Calculated properties

Q: What does r²SCAN on r²SCAN+rVV10 geometries give for a surface Hf atom (bonded to 4 O and 2 H; 0.8 Å below the adsorbate-free surface's top heavy atom) beside reacted SiHMe3 (split into C3H9Si (on Hf and O) and H (on Hf)) on clean (001)-oriented monoclinic HfO<sub>2</sub> surface (0.95 nm⁻² coverage) (remark: the surface is metastable, as it has a lower form; other products may be lower)?
A: The atoms-in-molecules (AIM) charge on Hf in the ground state is 2.48 e and the Q<sub>Bader</sub> of Hf (final state, incl. core-hole charge) is 2.56 e.

Task: estimate the DD-r²SCAN result for interstitial Ga complexed with Ca incorporated on the Ga sublattice (Ga<sub>i</sub>–Ca<sub>Ga</sub>) in beta-gallium sesquioxide (No. 12) (ground-state structure at each charge state q) (remark: not checked against measurements).
Answer: relaxation volume at charge +2, Fermi level at the top of the valence band 18.1 Å^3, relaxation volume for q = +2, E<sub>F</sub> at the CBM 32.5 Å^3, sensitivity of the defect formation energy to biaxial tensile strain in the (001) plane, charge state +2, electron chemical potential at the VBM -139 meV/% and dE_f/dε (uniaxial stress ∥ [100], tensile ε > 0, q = +2, E<sub>F</sub> = E<sub>VBM</sub>) -60 meV/%

Q: What does harmonic transition-state theory on rev-vdW-DF2 give for the reaction SiH<sub>4</sub>* → SiH<sub>3</sub>* + H* on Si-terminated TaSi<sub>2</sub>(10-12) precovered with 7.9 CH<sub>3</sub> per nm² (1.53 nm² surface supercell) (remark: this method missed its lab check on clean surfaces' barriers; the surface itself rearranges; the layer rearranges into a higher form than its reference, and a lower one may exist; it may split as it lands; the layer has a lower arrangement that the search missed)?
A: The log₁₀ of the forward rate constant k<sub>f</sub> (s⁻¹) at 200 °C is 11.2, the log₁₀ of the forward rate constant k<sub>f</sub> (s⁻¹) at 300 °C is 11.5 and the log₁₀ of the forward rate constant k<sub>f</sub> (s⁻¹) at 400 °C is 11.8.

Task: estimate the r2SCAN result for an O atom (bonded to 1 In and 3 Zn; 2.39 Å from the defect) at an O vacancy holding one H (charge -1; as H on metal; the missing O was bonded to 2 In and 2 Zn; nearest metals In at 1.9 Å, Zn at 2.1 Å, Zn at 2.1 Å, In at 2.2 Å and Zn at 3.5 Å) in a-InZnO (In:Zn = 1:2) (remark: such values missed their lab check; a learned potential made the glass; it may ionize in a larger cell; metals trap two of the electrons, and in HSE06 such forms are almost never as stable as charge +1).
Answer: ¹⁷O QCC (C_Q) -2.26 MHz and EFG tensor asymmetry 0.68

Task: estimate the HISS result for interstitial oxygen near the interface between amorphous HfO<sub>2</sub> and monolayer MoS<sub>2</sub> (0.2 Å into the monolayer MoS2 from interface 2, bonded to 1 Hf + 1 S at charge 0, bonded to 1 H + 2 Hf at charge -2, Fermi level at the VBM of monolayer MoS2, against O2 molecules) (remark: one site in one model; not checked against measurements).
Answer: formation energy of the defect with charge q = 0 -0.51 eV

Task: estimate the HSE06-D3(BJ)//r²SCAN+rVV10 result for the ligand transfer F* + Hhfac → hfac* + HF, which hands hfac to a top Zr atom (originally bonded to 6 F) on β-ZrF4(100) (1.54 nm² cell) (remark: r2SCAN+rVV10 missed its lab check on barriers; a more strongly bound state lies off this path).
Answer: effective activation energy E<sub>a</sub>,eff (largest uphill climb from any state to a later one, desorption included) 0.63 eV

Q: What does r2SCAN give for V on B's site at the perfect screw dislocation in BN (F-43m) (Burgers vector 1/2⟨110⟩, line along ⟨110⟩, lowest core structure found, one defect per 10.2 Å of line) (remark: this method missed its lab check in Si)?
A: The binding energy to the dislocation in charge state 0 (positive = attractive) is 2.03 eV, the binding energy to the dislocation in charge state +1 (positive = attractive) is 2.28 eV and the binding energy to the dislocation in charge state -1 (positive = attractive) is 3.65 eV.

Q: What does RPBE + harmonic transition-state theory on rescaled r²SCAN geometries and vibrations give for interstitial C diffusion in tetragonal TiAlN<sub>2</sub> (No. 141) (kick-out configuration with C in place of N at the energy minimum, transport in the fastest direction, lying within the (001) plane) (remark: not checked against measurements; most of the impurity would be trapped at vacancies, so a measured diffusivity would be lower)?
A: The log₁₀[D(100 °C)/(m² s⁻¹)] is -31.5, the log₁₀[D(400 °C)/(m² s⁻¹)] is -20.5, the log₁₀[D(800 °C)/(m² s⁻¹)] is -15.4, the diffusion activation energy Q (from the slope of the Arrhenius plot at 400 °C) is 1.83 eV and the log10 of the diffusion pre-exponential factor D<sub>0</sub> (m²/s) at 400 °C is -6.8.

Q: What does PBEsol ΔSCF on HSE06 geometries give for an O atom (bonded to 1 Zn at 1.98 Å and 2 Hf at 2.02 to 2.04 Å; 2.2 Å from the defect's centre; 1.5 Å into the amorphous HfO2 from the interface) at an O vacancy with added NH (charge +2; 0.4 Å into the amorphous In3GaZn2O8 from the interface) in a stack of amorphous HfO<sub>2</sub> on an amorphous In<sub>3</sub>GaZn<sub>2</sub>O<sub>8</sub> substrate (remark: atoms' shifts narrowly missed their lab check; one small model of the interface; includes a wider rearrangement of the stack; the passivant doesn't stay bonded at the defect; a lower structure may be missing)?
A: The O 1s binding energy shift relative to the average inside the defect-free amorphous HfO<sub>2</sub> is -0.18 eV, the ΔE<sub>init</sub>(O 1s) relative to the mean binding energy inside defect-free a-HfO<sub>2</sub> is -0.16 eV and the O 1s final-state shift, referenced to the mean peak position in the interior of the pristine amorphous HfO<sub>2</sub> is -0.02 eV.

Task: estimate the rev-vdW-DF2 result for the reaction Hf(MeCp)2(CH3)* → Hf(MeCp)2* + CH3* on Si-terminated HfSi(210) (axes b < c < a) (remark: this method missed its lab check).
Answer: E<sub>TS</sub> − E<sub>IS</sub>, with the adsorbed reactant as initial state 0.98 eV

Task: estimate the r²SCAN+rVV10//rev-vdW-DF2 result for the surface reaction Rh(hfac)(CO)<sub>2</sub>* -> Rh(CF<sub>3</sub>C(O)CC(CF<sub>3</sub>)O)(CO)<sub>2</sub>* + H* over the (111) facet of Rh precovered with 10.2 Si per nm² (1.57 nm² cell, hfac: hexafluoroacetylacetonate) (remark: the same calculation in rev-vdW-DF2 missed its lab check on clean surfaces' barriers; the surface itself rearranges; the barrier may be too high, as the path starts above the reactants' lowest state; the slab's lower magnetic state isn't used).
Answer: E<sub>TS</sub> − E<sub>IS</sub>, with the adsorbed reactant as initial state 0.75 eV

Task: estimate the r2SCAN result for an O atom (bonded to 1 In, 1 Ga and 1 Zn; 2.45 Å from the defect) at an O vacancy holding one H (charge -1; as H on metal; the missing O was bonded to 2 In, 1 Ga and 1 Zn; nearest metals In at 1.8 Å, Zn at 1.9 Å, Ga at 2.3 Å, In at 2.6 Å and Zn at 3.0 Å) in amorphous InGaZnO4 (remark: such values missed their lab check; a learned potential made the glass; it may ionize in a larger cell; metals trap two of the electrons, and in HSE06 such forms are almost never as stable as charge +1).
Answer: ¹⁷O QCC (C_Q) 4.16 MHz and EFG tensor asymmetry 0.20